According to r2SCAN, a random alloy of RuSi1−xGex (x = 0.25) in P2_13 has an average volume per atom of 13.3 Å³/atom.